Relaxed structures from a DFT study of the gas-phase protolysis Al(C2H5)2I + HI → Al(C2H5)I2 + C2H6

They can include metastable forms and fragments. Learned potentials proposed many of the starting structures.

The reactants' complex (1 Al, 4 C, 11 H and 2 I atoms, singlet), relaxed in ωB97X-D3(BJ):
18
pbc="F F F"
Al -0.319 0.154 -0.021
C -0.16 -0.166 -1.941
H 0.906 -0.072 -2.222
H -0.662 0.677 -2.454
C -0.732 -1.497 -2.445
H -1.805 -1.584 -2.212
H -0.236 -2.358 -1.965
H -0.617 -1.621 -3.535
C 0.558 1.617 0.929
H 1.606 1.679 0.581
H 0.087 2.557 0.583
C 0.506 1.542 2.46
H 1.011 2.396 2.942
H 0.989 0.625 2.837
H -0.533 1.522 2.824
I -2.365 -0.788 1.077
I 1.459 -1.98 0.851
H 0.307 -2.704 1.708
